When ZrF₄ on the Al-terminated (110) surface of D0₂₃ ZrAl₃ is calculated with detailed balance with unit sticking on RPBE//rev-vdW-DF2 (remark: the same calculation in rev-vdW-DF2 missed its lab check on binding energies), the log10 of the desorption rate constant in s⁻¹ (200 °C) is 7.1, the log10 of the desorption rate constant in s⁻¹ (300 °C) is 8.9 and the log10 of the desorption rate constant in s⁻¹ (400 °C) is 10.2. We ran DD-PBE0 on HSE06 geometries on a B–H defect pair (B_Ga–Hᵢ) in zincblende GaAs (No. 216) (charge 0, spin 1/2, about C3v symmetry, nucleus: As with 1 H at 2.02 Å and 3 Ga at 2.42 to 2.43 Å, with the most spin) and found that its quadrupole coupling eQVzz/h of ⁷⁵As is 91.7 MHz and its net spin on the atom (in its Voronoi cell) is 0.490 electrons.